Simulation summary

crystal & system & theory & magnetic moment per atom [μ_B/atom] \\
\hline
hafnium disilicide (HfSi2) & slab cut parallel to the (0001) plane, about 11 Å thick, with V for the outermost Hf & HSE06 hybrid DFT & 0.2 \\